First-principles data

Formula  Symmetry  System  Theory  Remark  Result  measured
Hf1 W1  Cmmm, No. 65  (100) facet, 6.7 Å film  PBE  -  WF 3.60 eV  -
Ge2 O6 Sn1  C2, No. 5  -  MACE-MPA-0 (machine-learned potential)  -  G<sub>Hill</sub> 16.67 GPa; Young's modulus (Voigt–Reuss–Hill average) 41.20 GPa; isotropic Poisson ratio (VRH) 0.236; speed of sound (longitudinal, polycrystalline) 3.377 km/s; aggregate shear-wave velocity V<sub>S</sub> 1.986 km/s; θ<sub>D</sub>^el 261.7 K  -
Ge1 Se1 Sn1 Te1  R3m, No. 160  (010) facet, 8.4 Å film  PBEsol  -  ionization energy 4.67 eV  -
Ba4 In1 Sc1 Se10 Y2  Cm, No. 8  -  PET-MAD-S 1.6 (machine-learned potential)  -  volume 29.9 Å³ per atom  -
Sb4 Se3 Te3  Pm, No. 6  -  MACE-MPA-0+D3(BJ) (machine-learned potential)  -  E<sub>form</sub> -0.18 eV/atom  -
Al1 As2 Ga1  P3m1, No. 156  (11-20) facet, 6.1 Å film  PBE  -  ionization energy 5.38 eV  -
In4GaTe5  R-3m  -  r2SCAN  doubtful: it includes the strain energy of another functional's geometry  E<sub>form</sub> -0.35 eV/atom  -
Al6 As8 B1 Ga1  P3m1, No. 156  -  PBE  -  E<sub>form</sub> -0.31 eV/atom  -
sodium  Pm-3n, No. 223  (001) facet, 7.5 Å film  PW91  -  density of states within about 0.2 eV of the Fermi energy 0.430 states/eV per atom  -
H2 O6 P2 Zr1  -  two-dimensional structure  PBE  -  ionization energy 6.54 eV  -
Cd1 Se2 Te2 Zn3  Fmm2, No. 42  -  PBE  -  Zn–neighbour distance averaged over the 4 closest atoms 2.591 Å  -
As3 Ga4 P1  P-43m, No. 215  -  PBEsol  -  volume 22.0 Å³ per atom  -
Cd2 Se3 Zn1  I-4m2, No. 119  -  Stillinger-Weber (force field)  -  volume 25.9 Å³ per atom  -
Al4 Ti1  C2/m, No. 12  -  PBE  -  volume 16.2 Å³ per atom  -
Nb1 Pd1 Si1  Pnma, No. 62  -  PBEsol  -  volume 14.8 Å³ per atom  -
low quartz (silica)  -  (0001) facet, 9.1 Å film  HSE06@PBE  -  EA 4.01 eV  SiO2 (amorphous): electron affinity 0.9 eV (298 K)
Pt1 Si3 Sm1  I4mm, No. 107  -  PBE  -  net spin moment 1.12 μB/atom  -
C3 Ge1 Si3 Sn1  P3m1, No. 156  N<sub>C</sub> (next to 4 Si), 8.33% N  PBE  -  density of states within about 0.4 eV of the Fermi energy 0.161 states/eV per atom  -
Al1 Ga1 In1 Sb3  P3m1, No. 156  -  PBEsol  -  lattice constant a 4.439 Å; cell length c 10.85 Å  -
boron nitride  Fmm2, No. 42  two-dimensional structure, 2 layers  rev-vdW-DF2  -  hole effective mass (harmonic mean over directions) 0.675 mₑ  -
Al3 As1 Bi3 In1  Cm, No. 8  -  PBEsol  -  shortest nearest-neighbor distance 2.479 Å  -
InBi  -  (100) film, about 10 Å thick  PBE  -  density of states within about 0.2 eV of the Fermi energy 0.392 states/eV per atom  -
gallium antimonide  -  slab model of the (110) surface, about 11 Å thick, with P for the outermost Sb  PBE  -  EA 4.59 eV  -
1T-tin diselenide  P-3m1, No. 164  two-dimensional structure, 2 layers  r²SCAN+rVV10  -  EA 5.37 eV  SnSe2 (P-3m1): electron affinity 5.18 eV (n-type)